Computed values

With r2SCAN+rVV10, we obtain for NaCl-type AlN with 33.3% Ca and 16.7% V substitution on the cation sublattice (no applied stress, one SQS realization with cell contents Al24Ca16V8N48) an average Bader charge per Al atom of 2.48 e, an average Bader charge per V atom of 1.96 e, an average Bader charge per Ca atom of 1.43 e and an average Bader charge per N atom of -2.04 e.